DFT results

Q: What does harmonic transition-state theory on rev-vdW-DF2 give for CH3CNCH* dissociation to CH2CNCH* + H* on the CoSi2(110) surface exposing both Co and Si (remark: this method missed its lab check on barriers)?
A: The log10 k_fwd (s⁻¹) at 200 °C is 7.3, the log10 k_fwd (s⁻¹) at 300 °C is 8.2, the log10 k_fwd (s⁻¹) at 400 °C is 8.9 and the log₁₀(k_−1/s⁻¹), reverse step, per site with θ = 1 for each reacting adsorbate, T = 300 °C is 9.9.

Task: estimate the harmonic transition-state theory on rev-vdW-DF2 result for scission of SiH3N(CH3)2* into N(CH3)2* and SiH3* on Si-terminated MoSi2 (112) in its tetragonal form, precovered with 2.4 (CH3)3CN per nm² (surface cell area 1.65 nm²) (remark: this method missed its lab check on clean surfaces' barriers; DFT didn't follow the whole path; may be too fast, as any rise to the separated fragments isn't counted).
Answer: log10 k_fwd (s⁻¹) at 200 °C -3.2, log10 k_fwd (s⁻¹) at 300 °C -0.9, log10 k_fwd (s⁻¹) at 400 °C 0.7 and log10 of the reactive sticking coefficient at 300 °C, neglecting site blocking by the layer -14.1

Task: estimate the harmonic transition-state theory on RPBE//rev-vdW-DF2 result for the reaction Ir(EtCp)(chd)* → Ir(cyclo[CH2CHCHCHCHCH])(EtCp)* + H* on Ir(211) (chd: 1,3-cyclohexadiene) (remark: an adsorbate's ring lies on the surface, and has nearly left its metal; DFT didn't follow the whole path).
Answer: log10 k_fwd (s⁻¹) at 200 °C 11.5, log10 k_fwd (s⁻¹) at 300 °C 11.7, log10 k_fwd (s⁻¹) at 400 °C 11.8 and log₁₀(k_−1/s⁻¹), reverse step, per site with θ = 1 for each reacting adsorbate, T = 300 °C 0.3

Q: What does harmonic transition-state theory on RPBE//rev-vdW-DF2 give for the reaction AlH3Cl* + NiCl* → AlH2Cl* + NiHCl* on Al-terminated NiAl(100)?
A: The log10 of the site-normalized forward rate constant in s⁻¹ at unit coverages, 200 °C is 6.4, the log10 of the site-normalized forward rate constant in s⁻¹ at unit coverages, 300 °C is 7.6, the log10 of the site-normalized forward rate constant in s⁻¹ at unit coverages, 400 °C is 8.5 and the log₁₀(k_−1/s⁻¹), reverse step, per site with θ = 1 for each reacting adsorbate, T = 300 °C is 5.9.

Task: estimate the harmonic transition-state theory on rev-vdW-DF2 result for the reaction Zn(C2H5)2* → Zn(C2H5)* + C2H5* on Ru(0001) precovered with 3.1 Me-amd per nm² (1.59 nm² cell, Me-amd: N,N'-dimethylacetamidinate) (remark: this method missed its lab check on clean surfaces' barriers; may be too fast, as any rise to the separated fragments isn't counted).
Answer: log10 k_fwd (s⁻¹) at 200 °C 10.7, log10 k_fwd (s⁻¹) at 300 °C 10.9 and log10 k_fwd (s⁻¹) at 400 °C 11.0

Task: estimate the harmonic transition-state theory on r2SCAN+rVV10//rev-vdW-DF2 result for the reaction Rh(cod)(Cp)* → Rh(cyclo[CCHCHCHCH])(cod)* + H* on Rh(211) precovered with 1.1 (Cp) per nm² (1.78 nm² cell, cod: 1,5-cyclooctadiene) (remark: the same calculation in rev-vdW-DF2 missed its lab check on clean surfaces' barriers; an adsorbate's ring lies on the surface, and has nearly left its metal; the slab's lower magnetic state isn't used; may be too fast, as any rise to the separated fragments isn't counted).
Answer: log10 k_fwd (s⁻¹) at 200 °C 10.0, log10 k_fwd (s⁻¹) at 300 °C 10.7 and log10 k_fwd (s⁻¹) at 400 °C 11.1

Q: What does harmonic transition-state theory on RPBE//rev-vdW-DF2 give for the decomposition of RuCl2(CO)3* to RuCl(CO)3* + Cl* over aluminum-terminated RuAl(100) with preadsorbed hydrogen (13.0 atoms/nm²) (surface cell area 1.07 nm²) (remark: the layer rearranges into a higher form than its reference, and a lower one may exist; it may split as it lands; may be too fast, as any rise to the separated fragments isn't counted)?
A: The log10 k_fwd (s⁻¹) at 200 °C is 10.7, the log10 k_fwd (s⁻¹) at 300 °C is 11.0 and the log10 k_fwd (s⁻¹) at 400 °C is 11.3.

Task: estimate the harmonic transition-state theory on rev-vdW-DF2 result for the reaction Cu(P(CH3)3)(acac)* → Cu(acac)* + P(CH3)3* on Al-terminated θ-CuAl2(001) precovered with 16.4 H per nm² (1.83 nm² cell, acac: acetylacetonate) (remark: this method missed its lab check on clean surfaces' barriers; the surface itself rearranges; a bond is so stretched that an adsorbate may be little more than its pieces; the layer rearranges into a higher form than its reference, and a lower one may exist; an adsorbed state may be short-lived; it may split as it lands; the saddle has no imaginary mode on a rigid slab; may include a further rebuilding of the surface; may be too fast, as any rise to the separated fragments isn't counted).
Answer: log10 k_fwd (s⁻¹) at 200 °C 2.9, log10 k_fwd (s⁻¹) at 300 °C 4.5 and log10 k_fwd (s⁻¹) at 400 °C 5.6

Task: estimate the harmonic transition-state theory on RPBE//rev-vdW-DF2 result for the reaction MoO2(acac)2* + O* → MoO2(acac)* + CH3C(O)2CHC(CH3)O* on Mo(110) precovered with 4.6 O per nm² (1.75 nm² cell, acac: acetylacetonate) (remark: the barrier may be too high, as the path starts above the reactants' lowest state; the path may rise further; only an estimate, as no saddle converged; may be too fast, as any rise to the separated fragments isn't counted).
Answer: log10 of the site-normalized forward rate constant in s⁻¹ at unit coverages, 200 °C -20.9, log10 of the site-normalized forward rate constant in s⁻¹ at unit coverages, 300 °C -14.9 and log10 of the site-normalized forward rate constant in s⁻¹ at unit coverages, 400 °C -10.7

Q: What does harmonic transition-state theory on RPBE//rev-vdW-DF2 give for the reaction Al(CH3)Cl* → AlCl* + CH3* on Al-terminated Ni2Al3(10-11) (remark: the barrier may be too low, as DFT didn't follow the whole path)?
A: The log10 k_fwd (s⁻¹) at 200 °C is 7.8, the log10 k_fwd (s⁻¹) at 300 °C is 8.6, the log10 k_fwd (s⁻¹) at 400 °C is 9.2 and the log₁₀(k_−1/s⁻¹), reverse step, per site with θ = 1 for each reacting adsorbate, T = 300 °C is 3.8.

Q: What does harmonic transition-state theory on r2SCAN+rVV10//rev-vdW-DF2 give for the reaction Ti(CH3)Cl2* → Ti(CH3)Cl* + Cl* on Si-terminated C49-TiSi2(021) (axes a < c < b) (remark: the same calculation in rev-vdW-DF2 missed its lab check on barriers; the surface itself rearranges; the saddle has no imaginary mode on a rigid slab; the barrier may be far too high, as the path may not begin at the reactant's lowest pose; the saddle is mainly another motion than the bond's breaking)?
A: The log10 k_fwd (s⁻¹) at 200 °C is 5.3, the log10 k_fwd (s⁻¹) at 300 °C is 6.6 and the log10 k_fwd (s⁻¹) at 400 °C is 7.5.

Q: What does harmonic transition-state theory on rev-vdW-DF2 give for the decomposition of surface-bound Pt(CH3C(O)CHC(CH2)O)(acac) to adsorbed platinum mono(acetylacetonate) and adsorbed CH3C(O)CHC(CH2)O on the platinum (111) surface (acac: acetylacetonate) (remark: this method missed its lab check on barriers; DFT didn't follow the whole path; the saddle is mainly another motion than the bond's breaking)?
A: The log10 k_fwd (s⁻¹) at 200 °C is 4.0, the log10 k_fwd (s⁻¹) at 300 °C is 6.0, the log10 k_fwd (s⁻¹) at 400 °C is 7.4 and the log₁₀(k_−1/s⁻¹), reverse step, per site with θ = 1 for each reacting adsorbate, T = 300 °C is 7.7.